Computed values

Task: estimate the r2SCAN+rVV10 result for LuScW2N6 (space group Pc) (remark: without LO-TO splitting).
Answer: highest zone-center phonon frequency 968 cm-1

Q: What does r2SCAN+rVV10 give for SnICl (space group Pnma) (remark: without LO-TO splitting)?
A: The highest zone-center phonon frequency is 193 cm-1.

Q: What does r2SCAN meta-GGA give for Na$_{2}$S$_{4}$O$_{6}$·2H$_{2}$O (space group C2) (remark: without LO-TO splitting)?
A: The highest zone-center phonon frequency is 3726 cm-1.

Q: What does r2SCAN meta-GGA give for Rb2TiO3 (space group P21/m) (remark: without LO-TO splitting)?
A: The highest zone-center phonon frequency is 809 cm-1.

Task: estimate the r2SCAN meta-GGA result for CsLuS$_{2}$ (space group P$\bar{3}$m1) (remark: without LO-TO splitting).
Answer: highest zone-center phonon frequency 284 cm-1

Q: What does r2SCAN meta-GGA give for CuGaBr$_{4}$ (space group P$\bar{4}$2c) (remark: without LO-TO splitting)?
A: The highest zone-center phonon frequency is 277 cm-1.

Task: estimate the r2SCAN meta-GGA result for Na3TaO4 (space group I-43m) (remark: without LO-TO splitting).
Answer: highest zone-center phonon frequency 792 cm-1

Task: estimate the r2SCAN+rVV10 result for CdSbS3 (space group P-1) (remark: without LO-TO splitting).
Answer: highest zone-center phonon frequency 479 cm-1

Task: estimate the r2SCAN meta-GGA result for PbV$_{2}$O$_{6}$ (lead metavanadate) (space group C2/m) (remark: without LO-TO splitting).
Answer: highest zone-center phonon frequency 977 cm-1

Q: What does r2SCAN+rVV10 give for LiSrN (space group P4$_{2}$/mmc) (remark: without LO-TO splitting)?
A: The highest zone-center phonon frequency is 615 cm-1.

Task: estimate the r2SCAN meta-GGA result for Sb$_{2}$Se$_{2}$S (space group R$\bar{3}$m) (remark: without LO-TO splitting).
Answer: highest zone-center phonon frequency 226 cm-1

Q: What does r2SCAN+rVV10 give for Tl$_{2}$Cu$_{2}$ThTe$_{4}$ (space group C2/m) (remark: without LO-TO splitting)?
A: The highest zone-center phonon frequency is 153 cm-1.

Task: estimate the r2SCAN meta-GGA result for Rb$_{2}$Tl$_{2}$I$_{5}$Br$_{3}$ (space group P4mm) (remark: without LO-TO splitting).
Answer: highest zone-center phonon frequency 175 cm-1

Task: estimate the r2SCAN meta-GGA result for NaAuTe (space group Cmme) (remark: without LO-TO splitting).
Answer: highest zone-center phonon frequency 195 cm-1

Q: What does r2SCAN meta-GGA give for CdCN$_{2}$ (cadmium cyanamide) (space group R$\bar{3}$m) (remark: without LO-TO splitting)?
A: The highest zone-center phonon frequency is 2040 cm-1.

Task: estimate the r2SCAN meta-GGA result for Ba(SCN)2 (space group C2/c) (remark: without LO-TO splitting).
Answer: highest zone-center phonon frequency 2098 cm-1